When a random alloy of Mg0.9Zn0.1WO4 in P2/c is calculated with HSE06 hybrid DFT, the Ec(k ≈ (0.26, 0.36, −0.25)) − E_VBM is 5.03 eV, the Ec(Γ) − E_VBM is 5.06 eV, the Ec(k ≈ (0.4, 0.29, 0.11)) − E_VBM is 5.08 eV, the Ec(k ≈ (0.24, 0.5, 0.39)) − E_VBM is 5.14 eV and the Ec(k ≈ (0.01, 0.17, 0.28)) − E_VBM is 5.29 eV.

We ran HSE06 hybrid DFT on a random mixed crystal of WTe0.5Se1.5 in P6_3/mmc, #194 and found that its energy separation between the VBM and the lowest conduction band at the K point is 1.68 eV.

When a random alloy of MgTe0.622Se0.378 in F-43m is calculated with HSE06 hybrid DFT, the Ec(X) − E_VBM is 3.53 eV.

When a random alloy of SnS0.625Te0.375 in Pnma is calculated with HSE06 hybrid DFT, the Ec(k ≈ (0, 0, 0.09)) − E_VBM is 1.22 eV, the Ec(k ≈ (0, 0.49, 0.12)) − E_VBM is 1.37 eV, the Ec(k ≈ (0, 0.3, 0.24)) − E_VBM is 1.42 eV and the Ec(k ≈ (0, 0.36, 0.13)) − E_VBM is 1.61 eV.

We ran HSE06 hybrid DFT on a random mixed crystal of Hf0.9Ti0.1S3 in P2_1/m, #11 and found that its Ec(Γ) − E_VBM is 1.91 eV, its bandgap to the lowest conduction state at the zone-edge wave vector (0.5, 0, 0) is 2.25 eV and its bandgap to the lowest conduction state at the zone-edge wave vector (0.5, 0, −0.5) is 2.30 eV.

When a random alloy of Ba4Nb0.25Ta1.75O9 in P63/m is calculated with HSE06 hybrid DFT, the Ec(Γ) − E_VBM is 5.67 eV.

When a random mixed crystal of As2Te0.722Se2.278 in C2/m, #12 is calculated with HSE06 hybrid DFT, the Ec(k ≈ (0.62, 0, −0.49)) − E_VBM is 0.97 eV, the Ec(k ≈ (0.03, 0, 0.31)) − E_VBM is 0.99 eV, the Ec(k ≈ (0.26, 0, −0.47)) − E_VBM is 1.00 eV and the bandgap to the lowest conduction state at the zone-edge wave vector (1, 0, 0) is 1.14 eV.

When a random mixed crystal of CuIn0.9Al0.1Te2 in I-42d, #122 is calculated with HSE06 hybrid DFT, the bandgap to the lowest conduction state at the zone-edge wave vector (0.5, 0.5, 0) is 1.50 eV.

When a random mixed crystal of Ba4Nb1.75Ta0.25O9 in P6_3/m, #176 is calculated with HSE06 hybrid DFT, the Ec(Γ) − E_VBM is 5.45 eV.

When a random alloy of Ge0.629Pb0.371Te in R3m is calculated with HSE06 hybrid DFT, the Ec(k ≈ (0.37, 0, 0.44)) − E_VBM is 1.25 eV and the bandgap to the lowest conduction state at the zone-edge wave vector (0, 0, 1.5) is 1.52 eV.

We ran HSE06 hybrid DFT on a random mixed crystal of Cu2Zn0.25Mg0.75SiSe4 in Pmn2_1, #31 and found that its Ec(k ≈ (0, 0, 0.4)) − E_VBM is 2.38 eV.

We ran HSE06 hybrid DFT on a random alloy of Cu0.875Ag0.125AlTe2 in I-42d and found that its Ec(k ≈ (0.06, 0, 1)) − E_VBM is 2.34 eV and its bandgap to the lowest conduction state at the zone-edge wave vector (0.5, 0.5, 0) is 2.38 eV.

When a random mixed crystal of Cu3Sb0.75As0.25S4 in I-42m, #121 is calculated with HSE06 hybrid DFT (remark: The semilocal gap was 0.08 eV narrower at other k-points than at the end members' valleys, so the gap is too wide by about that), the bandgap to the lowest conduction state at the zone-edge wave vector (0.5, 0.5, 0.5) is 0.76 eV.

When a random mixed crystal of CuIn0.233Sc0.767O2 in R-3m, #166 is calculated with HSE06 hybrid DFT, the bandgap to the lowest conduction state at the zone-edge wave vector (0.5, 0, 0.5) is 3.77 eV.

We ran HSE06 hybrid DFT on a random alloy of Ga0.622In0.378Sb in F-43m and found that its bandgap Eg (VBM → CB at L) is 1.00 eV.

When a random mixed crystal of Bi2S0.75Se2.25 in Pnma, #62 is calculated with HSE06 hybrid DFT, the Ec(k ≈ (0, 0.14, 0)) − E_VBM is 1.72 eV, the Ec(k ≈ (0.31, 0.31, 0)) − E_VBM is 1.76 eV and the Ec(k ≈ (0, 0.26, 0)) − E_VBM is 1.82 eV.